Ni(Me-amd) adsorbed on Ni/Si-terminated NiSi(010) (axes b < a < c), Me-amd: N,N'-dimethylacetamidinate by rev-vdW-DF2 → minimum adsorbate–surface Ni–Si distance 2.19 Å, shortest bond from adsorbate Ni to surface Ni 2.40 Å, minimum adsorbate–surface N–Si distance 1.85 Å, minimum adsorbate–surface N–Ni distance 2.05 Å, longest intra-adsorbate C-N bond length 1.48 Å, carbon–carbon bond length in the adsorbate 1.50 Å